First-principles data

OH-terminated amorphous SiO₂ (4.1 OH nm⁻²), reaction O-H* + Ru(chd)(CO)3 → O-Ru(CO)3(chd·H)* (Ru(chd)(CO)3 = tricarbonyl(1,3-cyclohexadiene)ruthenium) at a full inhibitor layer of acetic acid (bound by AcOH + OH* → C2H3O2* + H2O; 3.4 per nm²), 1.45 nm² supercell, gas pressure 10 Pa
functional: transition-state theory on HSE06-D3(BJ)//r²SCAN+rVV10
remark: not checked against measurements; one patch of a glass that a learned potential made; the product can fall back, so it assumes a further step that takes 1 s; the slab has a lower form; with estimated vibrations
log10(r_net / s⁻¹) per site at 150 °C, competing reactions neglected: -33.8
log10(r_net / s⁻¹) per site at 250 °C, competing reactions neglected: -30.3
log10(r_net / s⁻¹) per site at 350 °C, competing reactions neglected: -27.9